First-principles data

We ran ωB97M-V/SMD//B3LYP-D4 on the aqueous cleavage of the Ga-O bond of Ga(OH)F(H2O)-OGa(OH)2(H2O) (a cluster model of Ga2O3) by water (3 further explicit waters, in pure water, hydrolysis) (remark: this method missed its lab check; the metal has fewer neighbors than in many solids, so may react far more easily than its film; the metal may hold too few waters; ωB97M-V's barriers on metals are below measured ones; forms with a further bridge, which can be much lower, were left out) and found that its maximum Gibbs energy rise from the reactants or any minimum to a later transition state at 25 °C is 26.7 kJ mol⁻¹ and its lg(k/s⁻¹) per bond from Eyring theory in pure H2O at 25 °C is 8.1. When the breaking of the Ge-O bond of GeH3-OH with H3PO4 as the aqueous etchant (plus 3 explicit H2O, etchant conc. 1 M, proceeding associatively on a path other than the lowest found) is calculated with PBE0-D3(BJ)/SMD//B3LYP-D4 (remark: this method missed its lab check; rough, as a constrained structure stands in for a saddle; a structure keeps a stray imaginary mode), the maximum Gibbs energy rise from the reactants or any minimum to a later transition state at 25 °C is 48.9 kJ mol⁻¹. When the aqueous oxidation of the Si-H bond of Si(OH)-H on an edge of a ten-atom cage cut from silicon and capped with H, as on a (100) face (a cluster model of silicon) by H2O2 (3 additional explicit water molecules, 1 M etchant, stepwise oxidation) is calculated with ωB97M-V/SMD//B3LYP-D4 (remark: this method missed its lab check), the maximum Gibbs energy rise from the reactants or any minimum to a later transition state at 25 °C is 121.1 kJ mol⁻¹, the log10 k (Eyring, per bond, k in s⁻¹, 25 °C, 1 M etchant) is -8.4 and the log_10 of the per-bond second-order Eyring rate constant (M⁻¹ s⁻¹) at 25 °C in the dilute limit is -8.4. We ran ωB97M-V/SMD//B3LYP-D4 on the aqueous cleavage of the Ti-N bond of Ti(NH2)3-NHTi(NH2)3 (a cluster model of a nitrogen-rich nitride of Ti) by H2O2 (keeping its O-O bond) (3 additional explicit H₂O, etchant at 1 mol L⁻¹, path starting with binding of the new group at the metal center) (remark: this method missed its lab check; another path, with a much lower barrier, may be taken instead; the metal has fewer neighbors than in many solids, so may react far more easily than its film; the metal may hold too few waters; ωB97M-V's barriers on metals are below measured ones; forms with a further bridge, which can be much lower, were left out) and found that its maximum Gibbs energy rise from the reactants or any minimum to a later transition state at 25 °C is 36.2 kJ mol⁻¹ and its log10 k (Eyring, per bond, k in s⁻¹, 25 °C, 1 M etchant) is 6.4. We ran PBE0-D3(BJ)/SMD//B3LYP-D4 on the aqueous cleavage of the Si-O bond of Si(OH)3-OSn(OH)3 (a cluster model of a silicate of Sn) by H3PO4 (3 further explicit waters, etchant at 1 mol/L, associative path) (remark: this method missed its lab check; the metal has fewer neighbors than in many solids, so may react far more easily than its film; the metal may hold too few waters; forms with a further bridge, which can be much lower, were left out) and found that its maximum Gibbs energy rise from the reactants or any minimum to a later transition state at 25 °C is 55.5 kJ mol⁻¹ and its log10 k (Eyring, per bond, k in s⁻¹, 25 °C, 1 M etchant) is 3.1. We ran PBE0-D3(BJ)/SMD//B3LYP-D4 on the aqueous cleavage of the B-O bond of B(OH)2-OSi(OH)3 (a cluster model of borosilicate glass) by HF with H3PO4 (3 further explicit waters, etchant at 1 mol/L, its parts already together, associative path) (remark: this method missed its lab check) and found that its maximum Gibbs energy rise from the reactants or any minimum to a later transition state at 25 °C is 50.4 kJ mol⁻¹ and its log10 of the Eyring rate constant per bond (s⁻¹) at 25 °C and 1 M preassociated etchant is 4.0. When the splitting of the Si–Si linkage in Si(SiH3)F2-SiH3 (a molecular model of silicon) by the combined action of HF and ethanoic acid in water (reactants plus 3 explicit H2O, preformed etchant complex conc. 1 M, associative mechanism, alt. to lowest path found) is calculated with ωB97M-V/C-PCM//B3LYP-D4 (remark: this method missed its lab check), the maximum Gibbs energy rise from the reactants or any minimum to a later transition state at 25 °C is 94.2 kJ mol⁻¹. We ran PBE0-D3(BJ)/SMD//B3LYP-D4 on Si-H cleavage by H2O(l) in Si(SiH3)F2-H (cluster model for Si) (3 additional explicit water molecules, pure water, associative pathway, not the lowest one found) (remark: this method missed its lab check) and found that its maximum Gibbs energy rise from the reactants or any minimum to a later transition state at 25 °C is 57.9 kJ mol⁻¹. We ran ωB97M-V/C-PCM//B3LYP-D4 on hydrolysis of the Si–Si bond in the SiGe cluster model SiH(GeH3)2-SiH3 in aqueous solution (in neat water with 3 additional explicit waters, direct route without adduct formation) (remark: this method missed its lab check) and found that its maximum Gibbs energy rise from the reactants or any minimum to a later transition state at 25 °C is 159.9 kJ mol⁻¹ and its lg(k/s⁻¹) per bond from Eyring theory in pure H2O at 25 °C is -15.2. We ran ωB97M-V/SMD//B3LYP-D4 on the breaking of the Si-N bond in a cluster model of SiCN, Si(NH2)3-N(CH3)2, by HF with H3O⁺ participation in the aqueous phase (extra explicit H2O: 3, etchant: 1 mol/L, preassociated, mechanism: associative) (remark: this method missed its lab check; probably overstates the barrier, as another protonated group would leave first; ωB97M-V's Si-N barriers are far below those from measured etch rates) and found that its maximum Gibbs energy rise from the reactants or any minimum to a later transition state at 25 °C is 45.2 kJ mol⁻¹ and its log10 of the Eyring rate constant per bond (s⁻¹) at 25 °C and 1 M preassociated etchant is 4.9. When HF attack on a Ge(OH)3-SnH3 cluster representing GeSn with Ge–Sn bond rupture in aqueous medium (plus 3 explicit H2O, etchant conc. 1 M, proceeding associatively on a path other than the lowest found) is calculated with r2SCAN-D4/SMD//B3LYP-D4 (remark: this method missed its lab check; the vibrations don't confirm a saddle), the maximum Gibbs energy rise from the reactants or any minimum to a later transition state at 25 °C is 127.1 kJ mol⁻¹. When H3PO4 attack on an In(OH)2(H2O)-NH2 cluster representing InN with In–N bond rupture in aqueous medium (3 additional explicit H₂O, etchant at 1 mol L⁻¹, path starting with binding of the new group at the metal center) is calculated with ωB97M-V/SMD//B3LYP-D4 (remark: this method missed its lab check; the metal has fewer neighbors than in many solids, so may react far more easily than its film; the metal may hold too few waters; ωB97M-V's barriers on metals are below measured ones), the maximum Gibbs energy rise from the reactants or any minimum to a later transition state at 25 °C is 62.7 kJ mol⁻¹ and the log10 k (Eyring, per bond, k in s⁻¹, 25 °C, 1 M etchant) is 1.8. We ran r2SCAN-D4/SMD//B3LYP-D4 on the cleavage of the Ge–O bond by aqueous F⁻ in the Ge(OH)3-OGe(OH)3 cluster model of GeO2 (explicit solvation by 3 further H2O, 1 mol dm⁻³ etchant, by an associative mechanism) (remark: this method missed its lab check) and found that its maximum Gibbs energy rise from the reactants or any minimum to a later transition state at 25 °C is 53.1 kJ mol⁻¹ and its log10 k (Eyring, per bond, k in s⁻¹, 25 °C, 1 M etchant) is 3.5. We ran r2SCAN-D4/SMD//B3LYP-D4 on bond-breaking attack by aqueous F⁻, with NH4⁺ present, on the Si–C bond of the low-k SiOCH model cluster Si(OSiH3)3–CH3 (reactants plus 3 explicit H2O, preformed etchant complex conc. 1 M, associative mechanism, alt. to lowest path found) (remark: this method missed its lab check) and found that its maximum Gibbs energy rise from the reactants or any minimum to a later transition state at 25 °C is 169.2 kJ mol⁻¹. When the aqueous hydrolysis of the Si-N bond of Si(NH2)3-NH2 (Si3N4 cluster model) assisted by ethylenediamine (EDA) (explicit solvation by 3 further H2O, 1 mol dm⁻³ etchant, by an associative mechanism) is calculated with PBE0-D3(BJ)/SMD//B3LYP-D4 (remark: this method missed its lab check; ωB97M-V's Si-N barriers are far below those from measured etch rates), the maximum Gibbs energy rise from the reactants or any minimum to a later transition state at 25 °C is 51.0 kJ mol⁻¹ and the log10 k (Eyring, per bond, k in s⁻¹, 25 °C, 1 M etchant) is 3.9. When the aqueous etching reaction in which HF acts with ethanoic acid to split the Si–N bond of Si(NHSiH3)2(OH)-NHSiH3 (a model cluster for Si3N4) (reactants plus 3 explicit H2O, preformed etchant complex conc. 1 M, associative mechanism, alt. to lowest path found) is calculated with LC-ωPBE-D3(BJ)/SMD//B3LYP-D4 (remark: this method missed its lab check; ωB97M-V's Si-N barriers are far below those from measured etch rates), the maximum Gibbs energy rise from the reactants or any minimum to a later transition state at 25 °C is 34.9 kJ mol⁻¹. We ran r2SCAN-D4/SMD//B3LYP-D4 on the splitting of the Si–Si linkage in Si(SiH3)2(OH)-SiH3 (a molecular model of silicon) by the combined action of HF and ethanoic acid in water (extra explicit H2O: 3, etchant: 1 mol/L, preassociated, mechanism: associative) (remark: this method missed its lab check) and found that its maximum Gibbs energy rise from the reactants or any minimum to a later transition state at 25 °C is 87.6 kJ mol⁻¹ and its log10 of the Eyring rate constant per bond (s⁻¹) at 25 °C and 1 M preassociated etchant is -2.6. We ran LC-ωPBE-D3(BJ)/SMD//B3LYP-D4 on the oxidation by aqueous HO2⁻ of the Si-Si bond at a (100)-like SiHF-Si edge site of the H-terminated Si10 cage model of silicon (3 additional explicit water molecules, 1 M etchant, stepwise oxidation) (remark: this method missed its lab check) and found that its maximum Gibbs energy rise from the reactants or any minimum to a later transition state at 25 °C is 47.2 kJ mol⁻¹ and its log10 k (Eyring, per bond, k in s⁻¹, 25 °C, 1 M etchant) is 4.5. We ran LC-ωPBE-D3(BJ)/SMD//B3LYP-D4 on the aqueous cleavage of the Si-N bond of Si(OH)3-NHSi(OH)3 (a cluster model of silicon nitride) by HF2⁻ (3 further explicit waters, etchant at 1 mol/L, associative path) (remark: this method missed its lab check; ωB97M-V's Si-N barriers are far below those from measured etch rates) and found that its maximum Gibbs energy rise from the reactants or any minimum to a later transition state at 25 °C is 49.7 kJ mol⁻¹ and its log10 k (Eyring, per bond, k in s⁻¹, 25 °C, 1 M etchant) is 4.1. When the aqueous cleavage of the Si-O bond of Si(OH)3-OAl(OH)3⁻ (a cluster model of a silicate of Al) by HF (explicit solvation by 3 further H2O, 1 mol dm⁻³ etchant, by an associative mechanism) is calculated with LC-ωPBE-D3(BJ)/SMD//B3LYP-D4 (remark: this method missed its lab check; the metal has fewer neighbors than in many solids, so may react far more easily than its film; the metal may hold too few waters; forms with a further bridge, which can be much lower, were left out), the maximum Gibbs energy rise from the reactants or any minimum to a later transition state at 25 °C is 59.9 kJ mol⁻¹ and the log10 k (Eyring, per bond, k in s⁻¹, 25 °C, 1 M etchant) is 2.3. When the aqueous cleavage of the Si-O bond of Si(OH)3-OC2H5 (a cluster model of deposited SiO2) by acid hydrolysis with H3O⁺ (3 further explicit waters, etchant at 1 mol/L, associative path) is calculated with r2SCAN-D4/SMD//B3LYP-D4 (remark: this method missed its lab check; probably too high, as the hydronium must stay beside the bond), the maximum Gibbs energy rise from the reactants or any minimum to a later transition state at 25 °C is 63.5 kJ mol⁻¹ and the log10 k (Eyring, per bond, k in s⁻¹, 25 °C, 1 M etchant) is 1.7. We ran LC-ωPBE-D3(BJ)/SMD//B3LYP-D4 on HCl attack on a GaCl2(H2O)-SbH2 cluster representing GaSb with Ga–Sb bond rupture in aqueous medium (with 3 additional explicit waters, etchant as a preformed complex at 1 M, direct adduct-free alternative to the lowest pathway located) (remark: this method missed its lab check; the metal has fewer neighbors than in many solids, so may react far more easily than its film; the metal may hold too few waters; ωB97M-V's barriers on metals are below measured ones) and found that its maximum Gibbs energy rise from the reactants or any minimum to a later transition state at 25 °C is 59.4 kJ mol⁻¹. We ran ωB97M-V/SMD//B3LYP-D4 on the aqueous cleavage of the Si-C bond of Si(OH)3-CH2Cl (a cluster model of a low-k film, as made or after a plasma) by OH⁻ (explicit solvation by 3 further H2O, 1 mol dm⁻³ etchant, by an associative mechanism) (remark: this method missed its lab check) and found that its maximum Gibbs energy rise from the reactants or any minimum to a later transition state at 25 °C is 92.2 kJ mol⁻¹, its log10 k (Eyring, per bond, k in s⁻¹, 25 °C, 1 M etchant) is -3.4 and its log_10 of the per-bond second-order Eyring rate constant (M⁻¹ s⁻¹) at 25 °C in the dilute limit is -1.1. We ran LC-ωPBE-D3(BJ)/SMD//B3LYP-D4 on the aqueous cleavage of the Ge-S bond of Ge(OH)3-SGeH3 (a cluster model of sulfur-passivated germanium) by H2O2 (keeping its O-O bond) (explicit solvation by 3 further H2O, 1 mol dm⁻³ etchant, by an associative mechanism) (remark: this method missed its lab check) and found that its maximum Gibbs energy rise from the reactants or any minimum to a later transition state at 25 °C is 104.8 kJ mol⁻¹ and its log10 k (Eyring, per bond, k in s⁻¹, 25 °C, 1 M etchant) is -5.6. We ran ωB97M-V/SMD//B3LYP-D4 on the aqueous cleavage of the Ga-O bond of Ga(OH)2(H2O)-OSn(OH)3 (a cluster model of an oxide of In, Ga, Zn or Sn, such as IGZO or ITO) by OH⁻ (with 3 extra water molecules treated explicitly, 1 mol L⁻¹ etchant, via hydrolysis) (remark: this method missed its lab check; the metal has fewer neighbors than in many solids, so may react far more easily than its film; the metal may hold too few waters; ωB97M-V's barriers on metals are below measured ones; forms with a further bridge, which can be much lower, were left out) and found that its maximum Gibbs energy rise from the reactants or any minimum to a later transition state at 25 °C is 22.2 kJ mol⁻¹ and its log10 k (Eyring, per bond, k in s⁻¹, 25 °C, 1 M etchant) is 8.9. When the aqueous cleavage of the Si-Si bond of SiH2(SiH3)-SiH3 (a cluster model of silicon) by water (helped by NH3) (3 further explicit waters, etchant at 1 mol/L, associative path) is calculated with ωB97M-V/SMD//B3LYP-D4 (remark: this method missed its lab check), the maximum Gibbs energy rise from the reactants or any minimum to a later transition state at 25 °C is 85.0 kJ mol⁻¹, the log10 k (Eyring, per bond, k in s⁻¹, 25 °C, 1 M etchant) is -2.1 and the log_10 of the per-bond second-order Eyring rate constant (M⁻¹ s⁻¹) at 25 °C in the dilute limit is -2.1. We ran ωB97M-V/C-PCM//B3LYP-D4 on the oxidation of Si(SiH3)2(OH)-SiH3 (a cluster analogue of silicon) at its Si-Si linkage by H2O2 plus HCl in aqueous media (3 additional explicit water molecules, 1 M preassociated etchant, stepwise oxidation) (remark: this method missed its lab check) and found that its maximum Gibbs energy rise from the reactants or any minimum to a later transition state at 25 °C is 128.3 kJ mol⁻¹ and its log10 of the Eyring rate constant per bond (s⁻¹) at 25 °C and 1 M preassociated etchant is -9.7. We ran ωB97M-V/SMD//B3LYP-D4 on B–O bond cleavage in the borosilicate glass cluster model [B(OH)3-OSiH3]⁻ by HF2⁻ in aqueous solution (1 M etchant, +3 explicit H2O, dissociative route) (remark: this method missed its lab check; continuum solvation is poor at so high a charge) and found that its maximum Gibbs energy rise from the reactants or any minimum to a later transition state at 25 °C is 41.9 kJ mol⁻¹, its log10 k (Eyring, per bond, k in s⁻¹, 25 °C, 1 M etchant) is 5.5 and its log_10 of the per-bond second-order Eyring rate constant (M⁻¹ s⁻¹) at 25 °C in the dilute limit is 5.5. We ran PBE0-D3(BJ)/SMD//B3LYP-D4 on the Ge-O hydrolysis step in acidic wet etching of GeO2 (modeled by the Ge(OH)3-OGeH3 cluster) with aqueous H3O⁺ (explicit solvation by 3 further H2O, 1 mol dm⁻³ etchant, by an associative mechanism) (remark: this method missed its lab check; probably too high, as the hydronium must stay beside the bond) and found that its maximum Gibbs energy rise from the reactants or any minimum to a later transition state at 25 °C is 52.5 kJ mol⁻¹ and its log10 k (Eyring, per bond, k in s⁻¹, 25 °C, 1 M etchant) is 3.6. We ran r2SCAN-D4/SMD//B3LYP-D4 on the aqueous cleavage of the Si-C bond of Si(OH)3-CH2SiH3 (a cluster model of SiC or SiCO) by H3PO4 (3 further explicit waters, etchant at 1 mol/L, dissociative path) (remark: this method missed its lab check) and found that its maximum Gibbs energy rise from the reactants or any minimum to a later transition state at 25 °C is 127.8 kJ mol⁻¹ and its log10 k (Eyring, per bond, k in s⁻¹, 25 °C, 1 M etchant) is -9.6. When the cleavage of the Si–N bond in the silicon nitride model cluster Si(NH2)3-NH2 by aqueous HF2⁻ in the presence of NH4⁺ (extra explicit H2O: 3, etchant: 1 mol/L, preassociated, mechanism: associative) is calculated with ωB97M-V/C-PCM//B3LYP-D4 (remark: this method missed its lab check; ωB97M-V's Si-N barriers are far below those from measured etch rates), the maximum Gibbs energy rise from the reactants or any minimum to a later transition state at 25 °C is 45.3 kJ mol⁻¹ and the log10 of the Eyring rate constant per bond (s⁻¹) at 25 °C and 1 M preassociated etchant is 4.9. We ran PBE0-D3(BJ)/SMD//B3LYP-D4 on the splitting of the silicon–hydrogen bond of Si(SiH3)F2–H (a cluster mimicking silicon) by the F⁻ anion in water (explicit solvation by 3 further H2O, 1 mol dm⁻³ etchant, by an associative mechanism) (remark: this method missed its lab check) and found that its activation free energy at 25 °C (largest rise from the reactants or any earlier minimum, on or off the pathway) is 91.4 kJ mol⁻¹ and its log10 k (Eyring, per bond, k in s⁻¹, 25 °C, 1 M etchant) is -3.2.